First-principles data

Crystal; Space group; System; Theory; Remark; Result
Ta2SnO6; C2/c; -4.5% biaxial strain in the (010) plane; HSE06; -; "calculated minimum direct band gap 2.851 eV; directionally averaged hole effective mass (harmonic mean) 0.967 m₀; ΔE vs. the undeformed cell 36.65 meV per atom; mean in-plane stress σ_∥ (positive = tensile) -10.38 GPa"
Nb2CoIrNi8; P-4m2; -; SevenNet-l3i5 (machine-learned potential); -; atomic volume 12 Å³/atom
CaCu3PdZn2; Fmm2; under biaxial strain of +0.8% in the (001) plane; SevenNet-0 (machine-learned potential); -; "ΔE vs. the undeformed cell 0.740 meV per atom; mean in-plane stress σ_∥ (positive = tensile) 0.920 GPa"
CuAu-ordered InAlAs2; P-4m2; at 2 GPa; PBEsol; -; calculated energy gap 0.8 eV
Ti2GeN; P63/mmc; -; MACE-MPA-0 (machine-learned potential); -; atomic volume 13 Å³/atom
Rh3Cu2Ag2; Amm2; -; PBEsol; -; calculated energy gap 0.0 eV
Ag2PbSiSe2Te2; C2; -; r2SCAN; -; conduction-band effective mass 0.43 m₀
YSc3O6; R-3; -; HSE06; -; formation enthalpy -3.7 eV per atom
Pb5SnSTeSe4; Cm; -; PBEsol; -; formation enthalpy -0.5 eV per atom
MgZnC; P-43m; -; r2SCAN0; -; "E_onset (α = 10 μm⁻¹) 3.413 eV; spectral reflectance at 589 nm 24.05 %; refractive index at 589 nm 2.925; imaginary part of the refractive index at 589 nm 0.000; refractive index at 193 nm 2.198; imaginary part of the refractive index at 193 nm 2.775"
RaAs2O6; P-31m; -; HSE06; -; calculated minimum direct band gap 5.529 eV
TaMo2Se6; Cm; under biaxial strain of -1.6% in the (001) plane; rev-vdW-DF2; -; "DOS within ~0.2 eV of E_F 0.452 states/eV per atom; ΔE vs. the undeformed cell 7.113 meV per atom; mean in-plane stress σ_∥ (positive = tensile) -3.394 GPa"
CsCr5Se8; C2/m; -; PBEsol; -; net magnetization 1.1 μB/atom
Pt3Au; Cmmm; -; RPA@r2SCAN; -; formation enthalpy 0.0 eV per atom
Mg3STe2; Imm2; -; PET-OMAD-S (machine-learned potential); -; compression modulus 40 GPa
C12H8O2S; C2/c; at 1.5 GPa; B3PW91; -; calculated energy gap 4.0 eV
B6As5Sb; Pm; -; HSE06; doubtful; conduction-band effective mass 0.28 m₀
Ba2Sc2O5; Pbam; at a pressure of 6 GPa; HSE06; -; calculated energy gap 4.3 eV
Mo2Ir3Co3; Pm; -; PET-OMat-S (machine-learned potential); -; lowest q = 0 optical phonon frequency ν_opt (minus sign if imaginary) 91.31 cm⁻¹
PtCuGaAl; F-43m; -; r2SCAN; -; "unit-cell parameter a 6.050 angstrom; theoretical density 10.66 g/cm^3; mean nearest-neighbour (NN) spacing 2.620 angstrom"
UFe2Ge2; I4/mmm; -; BEEF-vdW; -; atomic volume 16 Å³/atom
Hg6ZnCd5Se4Te8; Fmm2; strained +3.6% in shear between [100] and [010]; PBEsol; -; calculated energy gap 0.0 eV
C17Fe5PtO16; P-1; -; HISS; -; calculated energy gap 2.8 eV
TiGa2; Cmmm; -; AM05; -; DOS within ~0.2 eV of E_F 0.397 states/eV per atom